Computed values

| formula | space group | system | functional | remark | result | measured |
|---|---|---|---|---|---|---|
| TaAl | I41/amd | - | r2SCAN+SOC | doubtful: it includes the strain energy of another functional's geometry | formation energy -0.2 eV per atom | TaAl (phase not stated): formation enthalpy = -19.2 kcal/mol (298 K) |
| Ta3W13 | Amm2 | - | PBEsol | - | formation energy -0.1 eV per atom | - |
| Hf$_{5}$S$_{8}$Se$_{2}$ | - | neutral selenium antisite on the sulfur site (site 2 of 4) in a sheet, 30-atom cell | HSE06 | - | electron affinity 4.9 eV | - |
| Rb3Li2I5 | Immm | - | r²SCAN | - | formation energy -1.7 eV per atom | - |
| HfSeTe | - | neutral vacancy on the selenium sublattice (site 2 of 3) in a sheet, 27-atom cell, from the pure elements | r2SCAN+D3(BJ) | - | formation energy 3.9 eV | - |
| AuSb$_{2}$S$_{2}$ | P2$_{1}$/m, no. 11 | 2D slab, 1 layer | r2SCAN+rVV10 | doubtful: the k-mesh, or the interpolation on it, may be too coarse | density of states within about 0.2 eV of the Fermi level 0.203 states/eV per atom | - |
| Y$_{2}$Zn$_{6}$Ge$_{3}$ | P-62m, no. 189 | (10-10) surface plane, 6.5 Å film | PET-MAD-S 1.6 (machine-learned potential) | - | surface energy 1.1 J/m² | - |
| CaPt3Al2 | P6/mmm | - | vdW-DF2 | - | elastic constant C44 48.05 GPa; Poisson's ratio (Hill average) 0.296; longitudinal speed of sound in a polycrystal 4.283 km/s; transverse speed of sound in a polycrystal 2.306 km/s; elastic Debye temperature 285.7 K | - |
| ZrRhIn | Amm2 | - | LDA | - | computed band gap 0.0 eV | - |
| Sn$_{7}$Si$_{5}$ | Cm, no. 8 | - | PBEsol | - | volume 30 Å³ per atom | - |
| PdPS | P213 | (001) surface, 8.7 Å film | rMS-RPBEl | - | computed band gap 0.0 eV | bulk PdPS (Pbcn): band gap = 1.4 eV (single crystal, 300 to 450 K, thermal gap, twice the activation energy, resistivity vs temperature) |
| Ba$_{6}$IrPtAu$_{2}$ | R3, no. 146 | neutral vacancy on the barium sublattice (site 1 of 2), 30-atom cell | r²SCAN | - | mean outward shift of the defect site's first shell of neighbours -0.112 Å; largest shift of a host atom 1.032 Å | - |